DFT results

Task: estimate the ωB97M-V//r²SCAN+rVV10 result for the reaction O-AlMe(OiPr)* + O3 → O-Al(OiPr)(CH2-OOOH)* (oxidant's insertion; following O-H* + AlMe2(OiPr) → O-AlMe(OiPr)* + CH4; the grafted Al is bonded to one O and one OH of the surface) on hydroxylated α-Al2O3(0001), with 15.3 bridging OH per nm² (1.37 nm² cell) (remark: not checked against measurements; other bonds change too).
Answer: reaction energy from separated reactants to product -5.43 eV

Task: estimate the r²SCAN+rVV10//rev-vdW-DF2 result for the reaction SiH2Cl2* → SiH2Cl* + Cl* on Si-terminated IrSi(011) (axes b < a < c) precovered with 8.9 Cl per nm² (supercell area of 1.57 nm²) (remark: not checked against measurements; the layer rearranges into a higher form than its reference, and a lower one may exist).
Answer: Δ$_{r}$E for separately adsorbed species 0.00 eV

Q: What does RPBE//rev-vdW-DF2 give for NH* + O* → OH* + N* on the mixed silicon–titanium-terminated (0001) surface of Ti$_{5}$Si$_{3}$ (remark: not checked against measurements; the program warned about an electronic state; an adsorbed atom has sunk below the surface)?
A: The Δ$_{r}$E for separately adsorbed species is -0.41 eV.

Task: estimate the optB88-vdW//rev-vdW-DF2 result for the dissociation of adsorbed SiI$_{2}$N(CH$_{3}$)$_{2}$ into adsorbed N(CH$_{3}$)$_{2}$ and SiI$_{2}$ on the Si-terminated Mo$_{5}$Si$_{3}$(110) surface (remark: not checked against measurements).
Answer: Δ$_{r}$E for separately adsorbed species -0.69 eV

Task: estimate the RPBE//rev-vdW-DF2 result for the reaction Ti(CH3)2(Cp)* → Ti(CH3)2* + (Cp)* on Si/Ti-terminated C54-TiSi2(131) (axes a < b < c) (remark: this method puts whole depositions too far uphill).
Answer: Δ$_{r}$E for separately adsorbed species -0.53 eV

Q: What does optB88-vdW//rev-vdW-DF2 give for the CH$_{3}$NC(CH$_{3}$)NCH* + O* → CH$_{3}$NC(CH$_{3}$)NC* + OH* step on the (0001) surface of Co (remark: not checked against measurements)?
A: The Δ$_{r}$E for separately adsorbed species is 0.10 eV.

Task: estimate the rev-vdW-DF2 result for N abstraction from N$_{2}$O* forming NO* and N* on Ru(0001) functionalized with 2.5 acac per nm² (1.59 nm² cell, acac: acetylacetonate) (remark: not checked against measurements).
Answer: Δ$_{r}$E for separately adsorbed species -1.85 eV

Q: What does r²SCAN+rVV10//rev-vdW-DF2 give for the reaction Mo(cyclo[CCHCHCHCHCH])(C6H6)* → Mo(C6H6)* + cyclo[CCHCHCHCHCH]* on Mo/Si-terminated tetragonal MoSi2(110) (remark: this method puts whole depositions too far uphill)?
A: The Δ$_{r}$E for separately adsorbed species is -0.02 eV.

Q: What does PBE0-D3(BJ) on r²SCAN+rVV10 geometries give for the reaction P=O + H2 → P(H)-OH of one molecule with one P=O bond in BPSG with an atomic ratio B:P:Si = 3:2:14 (modeled as Si$_{28}$B$_{6}$P$_{4}$O$_{75}$) (at one 1.46 Å bond picked as typical, with the attacked P bonded to 4 O, and the double bond's O to 1 P) (remark: the same calculation in r2SCAN+rVV10 missed its lab check on reaction energies; the glass is a bond-switching model)?
A: The reaction energy relative to the gas-phase molecule and the pristine glass (negative = exothermic) is 0.50 eV.

Q: What does RPBE//rev-vdW-DF2 give for the reaction AlH(CH$_{3}$)$_{2}$Cl* + NiCl* → AlH(CH$_{3}$)Cl* + Ni(CH$_{3}$)Cl* on the Al-terminated NiAl(100) surface (remark: this method puts whole depositions too far uphill; a bond is so stretched that an adsorbate may be little more than its pieces)?
A: The Δ$_{r}$E for separately adsorbed species is -0.42 eV.

Q: What does optB88-vdW//rev-vdW-DF2 give for the reaction CH3OH* → CH2OH* + H* on Ir(111) precovered with 2.9 PF3 per nm² (1.03 nm² cell) (remark: not checked against measurements)?
A: The Δ$_{r}$E for separately adsorbed species is -0.14 eV.

Q: What does optB88-vdW//rev-vdW-DF2 give for the reaction H2* + I* → HI* + H* on Al/Cu-terminated η2-CuAl(001) (axes b < c < a) (remark: not checked against measurements)?
A: The Δ$_{r}$E for separately adsorbed species is 1.38 eV.